DFT results

With DFT-PBE, we obtain for Sn3SO6 (space group Cmcm, no. 63) (at 2 GPa) a theoretical E_gap of 2.2 eV. With DFT-PBEsol, we obtain for YScGaN3 (space group P3m1) (-3.6% biaxial strain in the (0001) plane) a theoretical E_gap of 0.5 eV.